Computed values

[DFT (PBEsol)] single cobalt adatom on rhodium (111) subjected to 3% in-plane biaxial compression: closest Rh separation at the diffusion saddle point (lowest-barrier hop) = 2.28 Å, hTS of the easiest hop (zero at the clean surface's outermost atom) = 1.84 Å, Bader charge at the transition state for the most favourable hop = 0.33 e, magnitude of the adatom's Hirshfeld magnetic moment (spin only) at the easiest hop's transition state = 2.11 μ_B